Computed values

Crystal	Symmetry	Case	Functional	Mean distance from Ni to its 4 nearest neighbours [Å]
YNiPtB2C	Cmme	1 + 1 superlattice	r2SCAN	2.108